First-principles data

NbSe2 [P63/mmc], sheet, 1 layer by PBEsol -> density of states within about 0.2 eV of the Fermi level 0.879 states/eV per atom